Computed values

r2SCAN meta-GGA run on (100)-oriented intermetallic Fe2Ni9Cu surface (space group P4/mmm) finished: surface energy = 2.53 J/m²
HSE06 hybrid DFT run on calcium bismuth oxide (CaBi2O6) (space group P-31m) finished: calculated direct gap E_g^dir = 3.08 eV, calculated energy gap including spin-orbit interaction = 2.86 eV, ρ = 6.96 g/cm3, formation energy with respect to competing phases = 36 meV/atom